{"compound": "Ba2IrGa6", "space_group": "P-3m1", "method": "r²SCAN", "absolute value of the nuclear quadrupole coupling constant of gallium [MHz]": 43.9, "highest-frequency Ga NQR line [MHz]": 22.0}